DFT results

amorphous GaZnO_x (Ga/Zn = 5/1), Ga atom (bonded to 5 O; 3.70 Å from the defect) at an O vacancy holding one H (charge -1; as H on metal; the missing O was bonded to 2 Ga and 1 Zn; nearest metals Ga at 1.6 Å, Ga at 1.6 Å, Zn at 2.3 Å, Ga at 2.9 Å and Ga at 3.1 Å) by HSE06 on r²SCAN geometries (remark: such values missed their lab check; a learned potential made the glass; metals trap two of the electrons; the sign means little, as η is near 1) -> ⁷¹Ga quadrupole coupling C_Q (eQV_zz/h) -9.2 MHz